First-principles data

Compound; System; Method; Remark; Result
CHCHC(CC)CHCHCC on Ru(0001); -; rev-vdW-DF2; this method missed its lab check; formation energy relative to CH₄(g) and H₂(g) 9.55 eV
MoHF₄ on Mo(110); -; RPBE//rev-vdW-DF2; "the same calculation in rev-vdW-DF2 missed its lab check; some starts fell apart, so it may be short-lived"; energy of formation from Mo(s), HF(g) and H₂(g) -2.99 eV
N on O's site in amorphous InGaZnO4 (cooled at 270 K/ps); at an O site originally bonded to Zn at 1.87 Å, Zn at 1.98 Å, In at 2.08 Å, In at 2.22 Å, Fermi level at the conduction band minimum, against ½N2 and ½O2; DD-PBE0; "a learned potential made the glass; not checked against measurements, and a related check on crystals missed; one site in one model; includes a lasting rearrangement of the glass"; E_f (q = +1) 5.86 eV
SiN on Rh(211); -; rev-vdW-DF2; this method missed its lab check; energy of formation from NH₃(g), SiH₄(g) and H₂(g) -1.66 eV